* non-crystalline In–Ga–Zn oxide with [In]:[Ga]:[Zn] = 3:2:1, O atom (bonded to 1 In and 2 Ga; 3.49 Å from the defect) at interstitial H (charge +1; as a hydroxyl; nearest metals Zn at 2.4 Å, Ga at 2.5 Å, In at 2.6 Å, In at 2.9 Å and Ga at 3.0 Å): HSE06 on r²SCAN geometries (remark: such values missed their lab check; a learned potential made the glass) ¹⁷O NMR quadrupolar coupling parameter C_Q 4.75 MHz